Calculated properties

L12 Fe3Ga (Pm-3m), (001) plane strained biaxially by +2% by DFT (r2SCAN) (remark: without LO-TO splitting) -> highest-frequency Γ mode without LO–TO splitting 310 cm⁻¹
InAl4P3As2 (R3m), at a pressure of 3 GPa by DFT (r2SCAN) (remark: without LO-TO splitting) -> highest-frequency Γ mode without LO–TO splitting 482 cm⁻¹